Within HSE06@PBE, a (10-10) film of zinc telluride (with a thickness of about 11 Å) is found to have a conduction band minimum below the vacuum level of 3.34 eV.

Co3Ir [Pm-3m] was studied in r2SCAN+rVV10, where its total magnetic moment per atom equals 1.66 μB per atom.

Within AM05, Pt2GeSi [Pmc21] (remark: doubtful: it includes the strain energy of another functional's geometry) is found to have an enthalpy of formation of -0.60 eV per atom.

Ge-site Sb in ordered Ge0.125Si0.875 [R3] (sublattice concentration 1/4) was studied in rSCAN, where its density of electronic states g(E) within roughly 0.4 eV on either side of the Fermi level equals 0.157 states/eV per atom.